DFT-r2SCAN gives Hf3Co2 [C2/m] a magnetisation of 0.039 T and a spin polarisation at Fermi level of 0.0 %. DFT-r2SCAN gives the Zr-Fe-Zn compound Zr6FeZn5 [Immm, orthorhombic] a magnetisation of 0.017 T and a spin polarisation at Fermi level of 61 %. DFT-r2SCAN predicts that Ni2Zn [P-3m1] has a magnetisation of 0.048 T and a spin polarisation at Fermi level of -7 %. DFT-r2SCAN predicts that the rubidium protactinium neptunium oxide Rb2PaNp3O12 [P1, triclinic] has a magnetisation of 0.066 T. DFT-r2SCAN gives the Ta-Nb-V-Rh compound TaNbVRh [P4mm, tetragonal] a magnetisation of 0.057 T and a spin polarisation at Fermi level of 2 %. r²SCAN+U gives the silver cobalt manganese chloride AgCoMnCl6 [P-31c, trigonal] a magnetisation of 0.41 T and a spin polarisation at Fermi level of 100 %. DFT-r2SCAN predicts that the barium americium oxide Ba4Am3O10 [I4/mmm, tetragonal] has a magnetisation of 0.59 T and a spin polarisation at Fermi level of 100 %. DFT-r2SCAN gives ScZr2Ni9 [R-3m] a magnetisation of 0.045 T and a spin polarisation at Fermi level of -44 %. r²SCAN+U gives the rubidium silver plutonium chloride RbAgPuCl6 [P-31c, trigonal] a magnetisation of 0.15 T. DFT-r2SCAN gives LaUPu2O8 [Pmmm] a magnetisation of 0.64 T and a spin polarisation at Fermi level of 100 %. DFT-r2SCAN predicts that the Mn-Co-Pd compound MnCoPd6 [P4/mmm, tetragonal] has a magnetisation of 0.82 T and a spin polarisation at Fermi level of -53 %. DFT-r2SCAN predicts that the Y-Mg-Ni compound Y4Mg3Ni [P4/mmm, tetragonal] has a magnetisation of 0.027 T and a spin polarisation at Fermi level of 18 %.